Calculated properties

formula & space group & case & method & remark & result \\
\hline
monoclinic (P21/c) HfO2 with N on 3.12% of the anion sites and H on 3.12% of the anion sites & - & stress-free, Hf32O60N2H2 cell & r2SCAN+rVV10 & not checked against measurements & min(a$_{pc}$, b$_{pc}$, c$_{pc}$) 5.104 Å; intermediate-length cell edge in the pseudocubic setting 5.170 Å; longest pseudocubic lattice parameter 5.278 Å \\
amorphous 2:1:3 indium-gallium-zinc oxide & - & O atom (neighbours Zn at 1.90 Å (which has 4 O), Ga at 1.92 Å (4 O), Zn at 1.96 Å (4 O), In at 2.27 Å (6 O); 2.8 Å from the defect) at an O vacancy (charge +2; the missing O was bonded to 2 In and 1 Zn; nearest metals Zn at 2.4 Å, Zn at 2.6 Å, In at 2.7 Å, In at 3.0 Å and In at 3.1 Å) & LAK ΔSCF on r2SCAN geometries & not checked against measurements; a learned potential made the glass; without the cell's charged background, about 0.2 eV higher per unit of positive charge & O 1s core-level shift (CLS) from the mean O binding energy in the pristine film 0.73 eV \\
cubic CdTe & - & P$_\text{Te}$–V$_\text{Te}$ pair, lowest-energy structure taken separately for each charge & DFT-HSE06 & not checked against measurements & relaxation volume at charge +1, Fermi level at the top of the valence band 9.9 Å3; Ω$_{rel}$ for q = +1 with E$_F$ at the conduction-band minimum 23.7 Å3; (dE_f/dε_∥)_min over orientations, (001) biaxial strain, tension positive, q = +1, E$_F$ = E$_{VBM}$ -22 meV/%; biaxial strain coefficient of the defect formation energy ((001) plane, tensile positive), highest value over all orientations, charge state +1, Fermi energy at the valence-band edge -15 meV/%; strain sensitivity of the defect formation energy under [110] uniaxial tensile stress, signed minimum over orientations (q = +1, Fermi level at VBM) -15 meV/%; formation energy change per unit tensile strain under [110] uniaxial stress, highest value over orientations, q = +1, E$_F$ at the valence band maximum -7 meV/% \\
tetragonal rutile SnO$_2$ & - & Hf$_\text{Sn}$–V$_\text{Sn}$ pair, at the global minimum of its migration energy profile & DFT-r2SCAN & depends on the cell's size; not checked against measurements & relaxation volume at charge -4, Fermi level at the top of the valence band 13.7 Å3; Ω$_{rel}$ for q = -4 with E$_F$ at the conduction-band minimum -20.6 Å3 \\
m-ZrO$_2$ & - & Pt$_\text{Zr}$ center, spin magnetic moments of 1 and 0 μB in charge states +1 and 0, respectively & HISS & such values missed their lab check & reorganisation energy λ for q = +1, starting at the q = 0 equilibrium geometry 1.11 eV; S (q = +1, from the q = 0 geometry) 29; effective vibrational energy ħΩ of the charge +1 state along the +1/0 configuration coordinate 32 meV; reorganisation energy λ for q = 0, starting at the q = +1 equilibrium geometry 1.15 eV; S (q = 0, from the q = +1 geometry) 28; effective vibrational energy ħΩ of the charge 0 state along the +1/0 configuration coordinate 36 meV \\
SiH3(NMe2) adsorbed on Si(111), with one OH on each top Si atom & - & coverage 0.87 per nm², intact & r2SCAN+rVV10 & an idealized termination & slab deformation energy 0.16 eV; adsorbate distortion energy 0.03 eV; adsorbate-surface interaction energy relative to the deformed fragments -0.76 eV; ΔE$_c$,nl on adsorption (nonlocal dispersion term) -0.25 eV \\
HfZrO$_4$ & Pc & Al$_\text{Zr}$–F$_\text{O}$ pair, ferroelectric orthorhombic phase with alternating (001) planes of Hf and Zr, q = -2, at the O site neighboring 2 Zr at 2.04–2.16 Å and 1 Hf at 2.13 Å & DFT-r2SCAN & such values missed their lab check, which had only other elements & initial-state Zr 3d core-level binding energy shift relative to the pristine crystal for an atom 3.1 Å from the defect center -1.22 eV; initial-state Hf 4f core-level binding energy shift relative to the pristine crystal for an atom 3.2 Å from the defect center 0.03 eV; initial-state Hf 4f core-level binding energy shift relative to the pristine crystal for an atom 3.5 Å from the defect center -0.76 eV; initial-state Hf 4f core-level binding energy shift relative to the pristine crystal for an atom 3.6 Å from the defect center -0.45 eV; initial-state Zr 3d core-level binding energy shift relative to the pristine crystal for an atom 3.8 Å from the defect center -0.54 eV; initial-state Zr 3d core-level binding energy shift relative to the pristine crystal for an atom 4.3 Å from the defect center -0.91 eV \\
gaseous Ga(SH) & - & name: (sulfanyl)gallium & binary-encounter-Bethe (BEB) theory on G0W0 levels//ωB97X-D3(BJ) & not checked against measurements & total EI cross section (10 eV) 0.335 Å²; total EI cross section (12 eV) 1.18 Å²; total EI cross section (15 eV) 2.54 Å²; total EI cross section (20 eV) 4.51 Å²; total EI cross section (30 eV) 6.71 Å²; total EI cross section (50 eV) 8.07 Å² \\
Ge-Si bond oxidation in an aqueous medium with HO$_2$⁻ as the oxidant (SiGe represented by a GeH$_2$(SiH$_3$)-SiH$_3$ cluster) & - & 1 further explicit water, etchant at 1 mol/L, multistep oxidation & ωB97M-V/SMD//B3LYP-D4 & this method missed its lab check; with so few waters the separated reactants lie too high, so the etchant seems too reactive & electronic energy of the second transition state relative to the separated reactants (Ge-O forms, Ge-Si breaks and O-O breaks) -13.5 kJ/mol \\
α-cristobalite SiO$_2$(101) surface with 4.9 single silanol groups per nm² & - & band of the antisymmetric Hf-Cl stretch of Cl bonded to Hf (one mode per cell) at the reacting site after the step Y-O-H* + HfCl4 → Y-O-HfCl3* + HCl (earlier: YCp3 binds at O-H and loses Cp as CpH, then H2O replaces the grafted group's Cp with OH, releasing CpH (twice)), simulation cell of 1.6 nm² & rev-vdW-DF2 & such values missed their lab check in r2SCAN+rVV10; one OH had gained or lost an atom beforehand, which the equation doesn't show; the product may have lower forms; less sure, as it couples to atoms that were held & harmonic frequency 348 cm^-1 \\
monoclinic Ga$_2$O$_3$ & - & Ge$_\text{Ga}$–O$_\text{i}$ pair, charge 0, spin 1/2, on the Ga site with 4 O at a mean 1.84 Å, about C1 symmetry, nucleus: Ga with 5 O at 1.86 to 1.99 Å, 1.99 Å from the atom with the most spin & PBEsol on HSE06 geometries & this charge is never the stable one; the isotropic part lacks core polarization & A$_{iso}$(⁶⁹Ga) -44.6 MHz; ⁶⁹Ga anisotropic hyperfine parameter b (A∥ = a + 2b) 2.07 MHz \\
cubic Y$_2$O$_3$ & Ia-3 & Ca$_\text{Y}$–Si$_\text{Y}$ pair, charge 0, on the Y site with 6 O at 2.25 to 2.33 Å, atom: Si with 4 O at 1.67 to 1.69 Å, part of the defect & DFT-r2SCAN & - & ground-state Bader charge of Si 3.16 e \\